First-principles data

optB88-vdW//rev-vdW-DF2 predicts that the reaction Ir(EtCp)(chd)* + O* → Ir(chd)* + cyclo[C(CH2CH3)(O)CHCHCHCH]* on Ir(211) precovered with 7.7 O per nm² (1.82 nm² cell, chd: 1,3-cyclohexadiene) (remark: the same calculation in rev-vdW-DF2 missed its lab check on clean surfaces' barriers; an adsorbate's ring lies on the surface, and has nearly left its metal; the path may rise further; only an estimate, as no saddle converged) has a barrier height from the separately adsorbed reactants of 2.20 eV.
r2SCAN+rVV10//rev-vdW-DF2 predicts that cyclo[C(CHCH$_{3}$)CHCHCHCH]* + O* → cyclo[C(CHCH$_{2}$)CHCHCHCH]* + OH* on Rh(100) (remark: the same calculation in rev-vdW-DF2 missed its lab check; a lower path, on which other bonds change too, may exist) has a barrier height from the separately adsorbed reactants of 1.11 eV.